First-principles data

At the r2SCAN level, Re migration along a Σ3 [1$\bar{1}$0](112) symmetric tilt boundary of bcc-Mo (remark: this method missed its lab check) shows an energy of substitutional Re relative to the lowest-energy Re configuration there of 0.00 eV and an energy of the Re_Mo–v_Mo pair above the most favourable Re configuration there of 2.60 eV.